Calculated properties

Compound & Space group & System & Functional & Remark & Result \\
\hline
OH-terminated α-cristobalite SiO2(101) with 4.9 OH nm⁻² as single silanols & - & reaction O-Si(SiCl3)Cl2* + tBuOH → O-Si(SiCl3)Cl(OtBu)* + HCl (co-reactant's ligand exchange; following O-H* + Si2Cl6 → O-Si(SiCl3)Cl2* + HCl; the grafted Si is bonded to one O of the surface; SiCl3 = trichlorosilyl), 1.63 nm² cell & transition-state theory on rev-vdW-DF2//r²SCAN+rVV10 & r2SCAN+rVV10 missed its lab check on barriers; a higher saddle may lie on the way & log10 of the rate constant of crossing the barrier in s⁻¹ (from the adsorbed state, 100 °C) 3.4; log10 of the rate constant of crossing the barrier in s⁻¹ (from the adsorbed state, 200 °C) 5.3; log10 of the rate constant of crossing the barrier in s⁻¹ (from the adsorbed state, 300 °C) 6.5; log10 of the rate constant of crossing the barrier in s⁻¹ (from the adsorbed state, 400 °C) 7.4 \\
oxidative attack of HO2⁻ on the Si–Si bond of the SiH2(SiH3)–SiH3 cluster model of Si in water & - & no further explicit waters, etchant at 1 mol/L, multistep oxidation & ωB97M-V/SMD//B3LYP-D4 & this method missed its lab check; with so few waters the barrier may be far off & gas-phase electronic part of the Gibbs energy barrier at 25 °C 23.5 kJ/mol; continuum solvation part of the Gibbs energy barrier at 25 °C 14.9 kJ/mol; zero-point part of the Gibbs energy barrier at 25 °C -6.7 kJ/mol; thermal enthalpy part of the Gibbs energy barrier at 25 °C 0.7 kJ/mol; entropic (-TΔS) part of the Gibbs energy barrier at 25 °C -1.9 kJ/mol \\
TaCl5 adsorbed on hydroxylated monoclinic HfO2(001), with 7.6 bridging OH per nm² & - & coverage 0.95 per nm², intact & r²SCAN+rVV10 & not checked against measurements & adsorption energy (negative if bound) -2.29 eV \\
Zn2SnO4 & P4122 & interstitial C, with the pure elements as reservoirs & r²SCAN with HSE06 band edges & a lower state may be missing; an unsure finite-size correction; not checked against measurements & formation energy with Fermi level in mid gap 1.57 eV; most stable charge with Fermi level in mid gap 4 e \\
In-Ga-Zn oxide (amorphous, 3:1:1 metal atomic ratio) & - & O atom (bonded to 3 In; 3.62 Å from the defect) at interstitial H (charge +1; as a hydroxyl; nearest metals In at 2.4 Å, Zn at 2.5 Å, Zn at 2.6 Å, In at 2.6 Å and In at 2.6 Å) & r2SCAN meta-GGA & not checked against measurements; a learned potential made the glass; without the cell's charged background, about 0.2 eV higher per unit of positive charge; with the core hole its sign may differ & initial-state O 1s binding-energy shift (relative to its element's mean in the defect-free film) -0.50 eV; initial-state O 1s binding-energy shift (relative to the same atom without the defect) 0.08 eV \\
Ti substituting for Al near the a-Al2O3/a-InGa3Zn2O8 interface & - & 0.0 Å into the amorphous InGa3Zn2O8 from interface 1, at a site bonded to 5 O & HISS & one site in one model; shallow levels aren't counted & stable charge across the gap of amorphous InGa3Zn2O8 1 e \\
Ge(100)-(2×1), with one OH and one H on each dimer, and every OH on the same side of the row & - & C atom (in C5H2F6O2; bonded to O and 2 C, and to O of the surface) of reacted hexafluoroacetylacetone (enol) (turned into C5H3F6O3 (with OH from the slab, on Ge)), coverage 0.78 per nm² & PBEsol ΔSCF on r²SCAN+rVV10 geometries & its lab check passed, but had no case like this; other products may be lower & core-level C 1s binding energy (from the vacuum level of the adsorbate-free surface, calibrated to one measured line) 293.03 eV \\
free-standing wz-AlN(0001) (bulk space group P6_3mc, thickness of 6 cation layers) & - & 2×2 cell, with 1 × (OH⁻ added on the positive face and H⁺ added on the negative face) per 33 Å² cell & r²SCAN+rVV10 & not checked against measurements; it may have no barrier to the lower form; only metastable & effective coordination number in cation layer 1 (counted from the polarization's positive face) 3.7; effective coordination number in cation layer 2 (counted from the polarization's positive face) 3.8; effective coordination number in cation layer 3 (counted from the polarization's positive face) 3.8; effective coordination number in cation layer 4 (counted from the polarization's positive face) 3.6; effective coordination number in cation layer 5 (counted from the polarization's positive face) 3.7; effective coordination number in cation layer 6 (counted from the polarization's positive face) 3.7 \\